{"formula": "BaZrGeO5", "sg": "C2/c", "case": "(100) surface, ending in O over O and BaZrGeO", "xc": "r²SCAN", "filled surface states above valence top [eV]": 0.29, "tensile surface stress averaged over directions [N/m]": 2.0}
{"formula": "wurtzite AlN", "case": "carbon–hydrogen complex (C_N–Hᵢ)", "xc": "r²SCAN", "binding energy (positive if they attract) (C_N(0) + H_i(+1) → C_N–H_i(+1)) [eV]": 0.95, "binding energy (positive if they attract) (C_N(-1) + H_i(+1) → C_N–H_i(0)) [eV]": 2.10, "binding energy (positive if they attract) (C_N(-1) + H_i(-1) → C_N–H_i(-2)) [eV]": -0.46}
{"formula": "MgCN2", "sg": "R-3m", "case": "Mg vacancy", "xc": "HSE06", "remark": "further charges may be stable", "transition level above valence band (-1/-2) [eV]": 0.93, "transition level below conduction band (-1/-2) [eV]": 4.15}
{"formula": "ordered Sr₀.₇₅Ca₀.₂₅HfO₃", "sg": "Pm, monoclinic", "case": "europium-for-calcium substitution (Eu_Ca)", "xc": "r2SCAN with HSE06 band edges", "remark": "Its formation energy is below zero at every Fermi level, so either the crystal takes up this defect in bulk, or a competing phase that would limit it isn't listed", "unpaired electrons (charge +1)": 6, "unpaired electrons (charge 0)": 7}
{"formula": "Cu2 O4 Sc1", "sg": "I4₁/a, tetragonal", "xc": "r²SCAN", "calculated band gap [eV]": 0.38}
{"formula": "ordered BaZr₀.₅Ti₀.₅O₃", "sg": "Fm3̄m, cubic", "case": "barium interstitial migration, ion charge: 2, path: the easiest that leads in all three directions", "xc": "r2SCAN on a learned potential's paths", "migration barrier in all three directions [eV]": 1.07}
{"formula": "Ca5MoN5", "sg": "Pbcm", "case": "(011) surface, ending in N over CaN, Ca, Ca (out of Ca2N) and CaMo", "xc": "r²SCAN", "tensile surface stress averaged over directions [N/m]": 0.6}
{"formula": "Nb5 Se4", "sg": "I4/m, tetragonal", "case": "neutral niobium vacancy (V_Nb), site 8h at 0.3 0.37 0, Nb-rich", "xc": "r²SCAN", "unrelaxed formation energy [eV]": 0.48, "change of net moment [μB]": 0.0}